DFT results

DFT (PBEsol) predicts that TiCoNi2Al2 in Cmmm has an energy of formation of -0.59 eV per atom. DFT (PBEsol) gives C substituting for N (next to 3 Mo and 3 Ru) in Mo2CrRuN4 in P-3m1 (1 in 16) a density of states within about 0.4 eV of the Fermi level of 0.629 states/eV per atom, a spin polarisation near the Fermi level of 0.10 %, a net spin moment of the cell of 0.132 μB and a largest spin moment on one atom of 1.051 μB. DFT (r2SCAN) predicts that the Fe_Ru defect in rhombohedral K1 O3 Ru1 in R-3m (substitution level 1/8) has a density of states within about 0.4 eV of the Fermi level of 0.307 states/eV per atom, a spin polarisation near the Fermi level of -8.55 %, a net spin moment of the cell of 2.809 μB and a largest spin moment on one atom of 1.584 μB. BEEF-vdW gives the Sc_La defect in monoclinic F5 La1 Mn1 in C2/c (substitution level 1/4) (remark: not the ground state) a net spin moment of the cell of 20 μB and a largest spin moment on one atom of 4.597 μB. DFT (PBEsol) gives the (110) surface plane of tetragonal Al1 Rh2 Ta1 in P4/mmm (film 6.1 angstroms in thickness) a work function of 4.71 eV. DFT (r2SCAN) predicts that the neutral V_Ge defect (site 5 of 5) in rhombohedral Ge13 Si1 in R3 (Si-rich environment, 42 atoms per supercell) (remark: doubtful) has a defect formation energy of 3.13 eV. DFT (r2SCAN) predicts that trigonal Au2 Ca3 Sb4 Zn2 in P-3m1 has a lattice constant a of 4.587 Å and a lattice constant c of 15.55 Å. hybrid DFT (HSE06) gives the Hf_Sb defect in rhombohedral B2 Ba1 O7 Sb2 in R32 (substitution level 1/8) (remark: doubtful: it includes the strain energy of another functional's geometry) a substitution energy of -2.50 eV.